Calculated properties

AlMe3 adsorbed on bare α-Al2O3(0001) (coverage 0.73 per nm², reacted: split into AlCH3 (on O) and 2 × CH3 (on Al), 2 Al-C bonds opened) was studied in rev-vdW-DF2//r²SCAN+rVV10 (remark: not checked against measurements; counts from the monomer, though the vapour can be largely dimers; other products may be lower), where its reactive chemisorption energy, gas-phase reference (negative = exothermic) equals -4.11 eV. Within ωB97M-V//ωB97X-D3(BJ), GeOF⁻(g) → GeO⁻(g) + F(g) (remark: not checked against measurements) is found to have an energy of dissociation at 0 K of 5.71 eV. Within TASK, a near-interface As vacancy at Al2O3 on cation-terminated In0.5Ga0.5As(001) (in the In0.5Ga0.5As slab, 4.8 Å away from its lower cation-terminated (001) boundary with Al2O3 (interface no. 2), bonded neighbours 2 Ga and 2 In) (remark: one site in one model; one charge is only metastable; the defect moves or rebonds away from this site; not converged with the cell's size; the same calculation in HSE06 missed its lab check) is found to have a -1/-3 CTL relative to the In0.5Ga0.5As VBM of 1.14 eV. Within ωB97M-V//ωB97X-D3(BJ), gas-phase ligand exchange between RhCl(CO)2 and SiH2I2 to form RhI(CO)2 and SiH2ClI is found to have a quantum tunnelling correction factor at 100 °C from the Eckart model for the highest transition state of 1, a quantum tunnelling correction factor at 200 °C from the Eckart model for the highest transition state of 1, a quantum tunnelling correction factor at 300 °C from the Eckart model for the highest transition state of 1 and a quantum tunnelling correction factor at 400 °C from the Eckart model for the highest transition state of 1. missing oxygen atom in amorphous In-Zn oxide with an In-to-Zn atomic ratio of 2:1 (mean value over the sites) was studied in HISS (remark: a learned potential made the glass; not checked against measurements; leaves out sites that trap nothing, so probably too deep for the whole film; some of its traps are shallow in r2SCAN, and may ionise in a larger cell), where its (+2/0) transition level below the conduction band equals -0.25 eV, its position of the +2/0 charge-state transition below the conduction band bottom, once each charge state has taken any downhill hop equals -0.35 eV and its ε(+2/0) below the CBM, with both charge states at the same site equals -0.06 eV. fluorine incorporated in place of oxygen in an amorphous InGaZnO4 network quenched at 270 kelvin per picosecond (charge -1, as a fluoride ion, with two electrons trapped near it, with F bonded to Ga at 1.95 Å, Zn at 2.25 Å, In at 2.29 Å) was studied in DFT-r2SCAN (remark: a learned potential made the glass; in a larger cell the conduction band may take its electrons), where its highest harmonic wavenumber of the defect with the host atoms frozen equals 372 1/cm and its Bader charge on that F atom equals -0.79 e. Within HSE06 on r²SCAN+rVV10 geometries, polar orthorhombic (Pca21) Hf0.5Zr0.5O2 ((001) film at -3% biaxial strain, one quasi-random Hf16Zr16O64 cell, uniform polarization reversal with the polar and spacer layers swapping roles) (remark: not checked against measurements) is found to have an energy barrier for polarization reversal of 61.7 meV per formula unit. the protonolysis reaction SiHCl3(g) + HCl(g) → SiCl4(g) + H2(g) was studied in PW6B95-D3(BJ)//ωB97X-D3(BJ) (remark: the same calculation in ωB97M-V missed its lab check on activation energies), where its singlet TS enthalpy relative to isolated reactants (T = 298 K) equals 168.7 kJ mol⁻¹. A fluorine-for-oxygen substitution complexed with a magnesium-for-silicon substitution (F_O–Mg_Si) in alpha-quartz O2Si in P3_221, No. 154 (charge -1, C1 symmetry, atom: the defect's F, with 1 Si and 1 Mg as neighbours) was studied in HSE06 at r²SCAN's lattice, where its Einstein frequency along the stiffest axis (all other atoms fixed) equals 681 1/cm. Within r²SCAN on r²SCAN+rVV10 geometries, a surface Ru atom (bonded to 2 H and 9 Ru, and to N of the adsorbate; 0.1 Å above the adsorbate-free surface's top heavy atom; one of 3 alike) beside reacted atomic N (turned into NH (with H from the slab, on Ru)) on (0001) surface of ruthenium with every fcc hollow occupied by one hydrogen atom (0.99 nm⁻² coverage) (remark: other products may be lower) is found to have a ground-state Bader charge of Ru of 0.32 e and a Bader charge on core-ionised Ru, counting the hole's positive charge of -0.01 e. Within r²SCAN+rVV10 on rescaled PBEsol geometries, the [-111] step on the (211) surface of Mo in Im-3m, No. 229 (unreconstructed, monatomic step, from vicinal (312), terrace width 6.6 Å) (remark: such dipoles came out smaller than the few measured ones) is found to have a dipole moment per step-edge period μ_step (positive for a work function decrease) of -0.054 D. a cluster of 2 Ta atoms on pristine, unpassivated wurtzite ZnO(10-10) (lowest-energy configuration found, surface reaction allowed) was studied in r²SCAN+rVV10 (remark: it reacts with the surface, and a lower structure may well be missing), where its minimum intra-cluster Ta-Ta bond length equals 3.23 Å, its distance to the nearest surface O atom equals 1.80 Å, its Q_Bader of the cluster equals 5.03 e, its net Hirshfeld spin moment of the cluster equals 0.4 Bohr magnetons and its E_adh, frozen free-cluster reference (positive = bound) equals 15.88 eV. the reaction chain-C6* → CCCC* + C2* on Rh(211) (chain-C6: a chain of bare carbon atoms) was studied in r²SCAN+rVV10//rev-vdW-DF2 (remark: not checked against measurements; the slab's lower magnetic state isn't used), where its reaction energy at infinite separation of the adsorbed species equals -0.84 eV. Within DFT-r2SCAN, a tungsten-for-hafnium substitution (W_Hf) in tetragonal HfO2 (remark: this charge state isn't settled) is found to have a nearest-neighbour W–O distance, charge state -2 of 2.04 Å and a displacement of W from the lattice site in charge state -2 of 0.45 Å. the elementary step SiH2N(C(CH3)(NCH3))(CH3)* → SiH2* + Me-amd* on CoSi(100) with mixed Co/Si termination (Me-amd: N,N'-dimethylacetamidinate) was studied in harmonic transition-state theory on r²SCAN+rVV10//rev-vdW-DF2 (remark: the same calculation in rev-vdW-DF2 missed its lab check on barriers; the slab's lower magnetic state isn't used), where its lg(k_fwd/s⁻¹) at 200 °C equals 13.0, its lg(k_fwd/s⁻¹) at 300 °C equals 13.0, its lg(k_fwd/s⁻¹) at 400 °C equals 13.0 and its log₁₀(k_−1/s⁻¹), reverse step, per site with θ = 1 for each reacting adsorbate, T = 300 °C equals 9.1. Within HSE06 on r²SCAN+rVV10 geometries, a (110) superlattice of perovskite SrTiO3 and SrZrO3 (1 and 1 cation planes in turn, stress-free) (remark: not checked against measurements) is found to have a relative energy ΔE referenced to 0.5 perovskite SrTiO3 and 0.5 perovskite SrZrO3 of 83.8 meV per formula unit.